CdZn2In2O6 [R3m] by PBEsol (remark: doubtful) -> harmonic mean of the directional hole effective masses 0.930 mₑ
CuP$_2$SbSe$_6$ [C2, #5] by r2SCAN+rVV10 -> harmonic mean of the directional hole effective masses 0.639 mₑ
SnHfO$_3$ [R$\bar{3}$, #148], +3% biaxial strain in the (0001) plane, other dimensions held by LDA -> harmonic mean of the directional hole effective masses 0.652 mₑ, E$_{strained}$ − E$_{unstrained}$ 20.73 meV atom⁻¹, average in-plane normal stress (+ tensile, − compressive) 6.659 GPa
In$_5$P$_4$As [I$\bar{4}$, #82] by PBEsol -> harmonic mean of the directional hole effective masses 0.079 mₑ, G$_{Hill}$ 31.12 GPa, VRH Young's modulus 80.42 GPa, elastic stiffness coefficient c$_{11}$ 99.14 GPa, elastic stiffness coefficient c$_{12}$ 43.34 GPa
MgCdSn$_2$O$_6$ [R3, #146], at 2.5 GPa by LDA -> harmonic mean of the directional hole effective masses 2.051 mₑ
ScAl$_2$N$_3$ [Cm, #8] by PBEsol -> harmonic mean of the directional hole effective masses 0.661 mₑ
bismuth oxide bromide [Pnma, #62] by r2SCAN+D3(BJ) -> harmonic mean of the directional hole effective masses 1.052 mₑ
Al4N3Cl3, sheet by PBE -> harmonic mean of the directional hole effective masses 2.174 mₑ
AlSn$_2$VO$_8$ [I$\bar{4}$, #82] by PBE -> harmonic mean of the directional hole effective masses 4.808 mₑ
La$_3$Al$_3$N$_2$O$_6$ [Cm, #8], -2.4% uniaxial strain along [001] by PBEsol -> harmonic mean of the directional hole effective masses 3.226 mₑ, E$_{strained}$ − E$_{unstrained}$ 4.503 meV atom⁻¹, uniaxial stress (tension positive) -3.876 GPa
Zr3Cl4F2, sheet, +1.5% uniaxial strain in its plane, at right angles to a shortest lattice vector, other dimensions held by PW91 -> harmonic mean of the directional hole effective masses 0.527 mₑ
AlGa$_3$O$_6$ [Cm, #8], +1% biaxial strain in the (010) plane by PBE -> harmonic mean of the directional hole effective masses 3.338 mₑ
In2Al2AsSb3 [Pmm2] by LDA (VWN) (remark: doubtful: the gap is so narrow that the bands may be inverted) -> harmonic mean of the directional hole effective masses 0.050 mₑ
ZrSi$_2$GeO$_8$ [P$\bar{1}$, #2], at 12 GPa by PBEsol -> harmonic mean of the directional hole effective masses 1.612 mₑ
Zn2SSe [P3m1], -0.5% biaxial strain in the (0001) plane by PBE -> harmonic mean of the directional hole effective masses 0.322 mₑ, E$_{strained}$ − E$_{unstrained}$ 0.440 meV atom⁻¹, average in-plane normal stress (+ tensile, − compressive) -0.658 GPa
LiMg6GaO8 [P4/mmm], -1% uniaxial strain along [110] by MS2 -> harmonic mean of the directional hole effective masses 1.377 mₑ